Within r2SCAN meta-GGA, Na₂NbSbO₆ (space group R3, no. 146) is found to have a shear modulus of 41 GPa and a Young's modulus of 106 GPa.

Within r2SCAN+D4, PbFCl-type BiOBr is found to have a shear modulus of 25 GPa and a Young's modulus of 63 GPa.

LiCu₃SiTe₄ (space group P4̄3m, no. 215) was studied in DFT (PBEsol), where its shear modulus equals 24 GPa and its Young's modulus equals 63 GPa.

SbB₃O₆ (space group Cc, no. 9) was studied in r2SCAN meta-GGA, where its shear modulus equals 6 GPa and its Young's modulus equals 16 GPa.

Within r2SCAN+rVV10, AsS₃ (space group P1, no. 1) is found to have a shear modulus of 6 GPa and a Young's modulus of 14 GPa.

Within r2SCAN meta-GGA, MoGeSi (space group P4/nmm) is found to have a shear modulus of 171 GPa and a Young's modulus of 396 GPa.

Pd₂PtS (space group Cmcm, no. 63) was studied in r2SCAN meta-GGA, where its shear modulus equals 43 GPa and its Young's modulus equals 118 GPa.

Hg₃Bi (space group P4/mmm, no. 123) was studied in r2SCAN meta-GGA, where its shear modulus equals 6.9 GPa and its Young's modulus equals 19.1 GPa.

Sr₂PdSe (space group R3̄m, no. 166) was studied in r2SCAN meta-GGA, where its shear modulus equals 23 GPa and its Young's modulus equals 58 GPa.

Within r2SCAN meta-GGA, Pt2NiGa (space group I4/mmm) is found to have a shear modulus of 76 GPa and a Young's modulus of 205 GPa.

Within r2SCAN+rVV10, Nb₃S₄ (space group P6₃/m, no. 176) is found to have a shear modulus of 55 GPa and a Young's modulus of 139 GPa.

MnFe₃Al₄ (space group P4/mmm, no. 123) was studied in r2SCAN meta-GGA, where its shear modulus equals 72 GPa and its Young's modulus equals 182 GPa.

L10 CoNi (space group P4/mmm) was studied in r2SCAN meta-GGA, where its shear modulus equals 91 GPa and its Young's modulus equals 240 GPa. In experiments on CoNi (fcc, Fm-3m), the shear modulus is 69.6 GPa and the Young's modulus is 183.4 GPa (tensile test).

Ir₁₉Al₁₆Si₂₆ (space group C2, no. 5) was studied in r2SCAN meta-GGA, where its shear modulus equals 73 GPa and its Young's modulus equals 193 GPa.

IrSiTe (space group C2/c, no. 15) was studied in r2SCAN+rVV10, where its shear modulus equals 96 GPa and its Young's modulus equals 237 GPa.

ThTiSi (space group I4/mmm) was studied in r2SCAN meta-GGA, where its shear modulus equals 45 GPa and its Young's modulus equals 116 GPa.

HgTiTeO₆ (space group R3, no. 146) was studied in r2SCAN meta-GGA, where its shear modulus equals 86 GPa and its Young's modulus equals 217 GPa.

Al2CTe (space group I-42d) was studied in r2SCAN meta-GGA, where its shear modulus equals 60 GPa and its Young's modulus equals 148 GPa.

ZnTi₂O₄F₂ (space group C2, no. 5) was studied in r2SCAN meta-GGA, where its shear modulus equals 50 GPa and its Young's modulus equals 132 GPa.

Sr₂Ag(BO₃)₂ (space group C2/m, no. 12) was studied in r2SCAN meta-GGA, where its shear modulus equals 29 GPa and its Young's modulus equals 77 GPa.

BaRuGe (space group P4/nmm) was studied in r2SCAN+rVV10, where its shear modulus equals 21 GPa and its Young's modulus equals 52 GPa.

Pd2Ti4N3 (space group P-3m1) was studied in r2SCAN meta-GGA, where its shear modulus equals 103 GPa and its Young's modulus equals 267 GPa.

Tb₂OSeF₂ (space group P6₃/m, no. 176) was studied in r2SCAN meta-GGA, where its shear modulus equals 55 GPa and its Young's modulus equals 140 GPa.

Na₂Sr₇O₈ (space group P3̄m1, no. 164) was studied in r2SCAN+rVV10, where its shear modulus equals 56 GPa and its Young's modulus equals 139 GPa.